Simulation summary

With HSE12, we obtain for the (110) surface of In2SeS (Pmn21) (11.4 Å film) an ionization potential of 6.16 eV.
Calculations on the (100) face of LaAgOSe (#129) (4.1 Å film) with GGA-PBEsol yield an ionization potential of 4.50 eV.
With HSE12s, we obtain for a thin (001)-oriented layer of FeF2 (about 10 Å thick, with Br for the outermost F) (remark: doubtful: the result may owe much to the strain of another method's geometry) an ionization potential of 7.31 eV.
With HSE06 hybrid DFT, we obtain for the (10-10) surface of SrNiO3 (P63mc) (13.9 Å film) an ionization potential of 5.45 eV.
With r2SCAN meta-GGA, we obtain for the (10-10) face of CaO (#194) (10.3 Å film) an ionization potential of 4.12 eV.
Calculations on the (11-20) surface of InGa4PSb4 (R3m) (4.3 Å film) with r²SCAN+SOC yield an ionization potential of 5.16 eV.
With HISS, we obtain for the (001) face of Mg2SiO4 (#70) (10.8 Å film) an ionization potential of 8.63 eV.
With HSE06+D3, we obtain for a nanosheet of Bi2Sb2S3Te3 (#10) (3 layers) an ionization potential of 5.27 eV.
With optB88-vdW, we obtain for the (11-20) surface of Mg2Cd3S4Te (R3m) (8.3 Å film) an ionization potential of 5.71 eV.
With HSE06 hybrid DFT, we obtain for the (110) surface of AgP3O8 (C2/m) (12.3 Å film) an ionization potential of 7.55 eV.
Calculations on a thin (001)-oriented layer of RhAsTe (about 12 Å thick, with Sb for the outermost As) with HSE06 hybrid DFT yield an ionization potential of 5.12 eV.
Calculations on the (010) surface of Li2TeS3 (P21/c) (5.7 Å film) with TASK yield an ionization potential of 5.06 eV.
With DFT-LDA, we obtain for the (001) surface of Pb5Sn2Se7 (C2/m) (9.5 Å film) an ionization potential of 4.77 eV.
Calculations on the (100) face of LaZnSi (#119) (4.2 Å film) with DFT-LDA yield an ionization potential of 3.00 eV.
With HISS, we obtain for the (110) face of ZnTiO3 (#36) (11.8 Å film) an ionization potential of 8.73 eV.
With sX-LDA, we obtain for the (100) face of In3Al2P3As2 (#44) (8.2 Å film) an ionization potential of 5.54 eV.